First-principles data

| Crystal | Space group | System | Theory | Remark | Result |
|---|---|---|---|---|---|
| VH4O2Cl2 | C2/m, monoclinic | neutral Cl_{i} center, 45-atom cell | PBEsol+U | not the ground state; doubtful: the k-mesh, or the interpolation on it, may be too coarse | calculated gap between filled and empty levels 0.019 eV |
| copper peroxide | R-3m, rhombohedral | - | LDA+U | - | density of states within about 0.2 eV of the Fermi level 0.864 states/eV per atom; mean Fermi velocity 2.375 10⁵ m/s |
| AuPd2Ca4 | R-3m, rhombohedral | neutral Au_{Pd} center, 28-atom cell, from the pure elements | OFR2 | doubtful: it includes the strain energy of another functional's geometry | formation energy -0.32 eV |
| SnCa2Ba | Cmcm, orthorhombic | - | DFT (PBEsol) | - | volume 38.2 Å³/atom |
| AgNCO | R-3, rhombohedral | neutral C_{N} center, 24-atom cell | r2SCAN+D4 | - | calculated widest gap near the Fermi level 2.282 eV; calculated gap between filled and empty levels 0.343 eV |
| GaInP2 | R-3m, rhombohedral | (11-20) facet, 6.0 Å film | HSE06 hybrid DFT | - | electron affinity 4.54 eV |
| Pd4YMg3 | P4/mmm, tetragonal | neutral v_{Mg} center (site 3 of 3), 32-atom cell, from the pure elements | MACE-MPA-0 (machine-learned potential) | - | formation energy 2.26 eV |
| ZrSnK2Se4 | P2/m, monoclinic | Hf_{Zr} center, 1 in 4 | PET-MAD-S 1.6+D3(BJ) (machine-learned potential) | - | substitution energy 0.21 eV |
| NbCo3Ni3Al | Amm2 | Ga substituting for Al, 1 in 4 | r2SCAN+rVV10 | - | density of states within about 0.4 eV of the Fermi level 0.707 states/eV per atom; spin polarisation near the Fermi level -43.88 %; net spin moment of the cell 15.21 μB; largest spin moment on one atom 1.446 μB |
| NbWGe4 | C2/m | - | SCAN | - | density of states within about 0.2 eV of the Fermi level 0.270 states/eV per atom |
| PtCaH4 | Immm, orthorhombic | (001) facet, 10.2 Å film | HISS | - | calculated smallest direct gap 2.885 eV |
| Cr2Ti3Si3 | P63/mcm, hexagonal | neutral H_{i} center, 32-atom cell, from the pure elements | r2SCAN meta-GGA | - | formation energy -0.53 eV |
| ZrTeHI | - | nanosheet | GAM | doubtful | ionization energy 4.38 eV |
| Ni2Pt7 | - | (11-20) thin film, about 7 Å thick ({211} on the underlying cubic axes), with Ir for the outermost Pt | HSE06 hybrid DFT | - | net magnetic moment 0.50 μB/atom |
| zinc hexafluorotitanate | Fm-3m, cubic | - | mBJ | - | calculated widest gap near the Fermi level 4.786 eV; calculated gap between filled and empty levels 4.786 eV |
| Hg4BeTe5 | Cm, monoclinic | - | PET-MAD-S 1.6 (machine-learned potential) | without LO-TO splitting | highest zone-center phonon frequency 421 cm-1 |
| SnMgGeO3 | Cm, monoclinic | - | r2SCAN meta-GGA | - | hole mass (harmonic mean over directions) 1.752 m_e; median energy of the optical transitions 5.532 eV |
| AlGaCuTa | Pmmm, orthorhombic | neutral Cu_{Ta} center, 32-atom cell, from the pure elements | HSE06 hybrid DFT | doubtful: it includes the strain energy of another functional's geometry | formation energy 1.27 eV |
| V6GeSb | Pm-3, cubic | neutral Sb_{Ge} center, 32-atom cell, from the pure elements | r2SCAN meta-GGA | - | formation energy 0.25 eV |
| PtFeTi2 | P4/mmm, tetragonal | - | r2SCAN meta-GGA | - | lattice constant a 2.868 Å; lattice constant c 6.844 Å |
| BaLa2Zn3 | P4/mmm | (110) surface, 5.3 Å film | r2SCAN+SOC | doubtful: it includes the strain energy of another functional's geometry | surface energy 0.72 J/m2 |
| Pt3Ba | R-3m, rhombohedral | (10-10) facet, 7.9 Å film | r2SCAN meta-GGA | - | work function 3.88 eV |
| Ag2GeSbS4 | Pmn21, orthorhombic | As_{S} center (site 2 of 3), 1 in 16 | r2SCAN+SOC | doubtful: the cells may differ in a second way, such as a distortion that only some of them made, so their differences needn't come from the stated change | density of states within about 0.4 eV of the Fermi level 0.140 states/eV per atom |
| Si2SSe3 | Cm | Sb substituting for Si, 25% Sb | PBEsol+D3(BJ) | - | net spin moment of the cell 0.963 μB; largest spin moment on one atom 0.199 μB |